Simulation summary

When Cs3KNa4Se2Te2 (space group I4mm) is calculated with GGA-PBEsol, the orientationally averaged electronic relative permittivity ε_r,∞ is 4.344 and the isotropically averaged refractive index n(λ → ∞) is 2.084. When Ag7AuAl2Sb (space group No. 8) is calculated with PET-OMAD-S (machine-learned potential), the average volume per atom is 17.1 Å3/atom. We ran PET-OMat-S (machine-learned potential) on Pd4Fe3Pt5Co4Ni4 (space group No. 107) and found that its bulk modulus is 182 GPa. When F substituting for O (next to 2 Ti and 1 W) in WTiO4 (space group I-4m2) (25% F) is calculated with DFT-LDA, the density of states within about 0.4 eV of the Fermi energy is 0.310 states/eV per atom.